diamond-cubic Ge (Fd-3m), O on Ge's site, at the measured lattice, charge 0, C2v symmetry | PBEsol | ⟨d(O–Ge)⟩ (defect O, 2 neighbors, 64-site cell, 1 k-point): 1.886 Å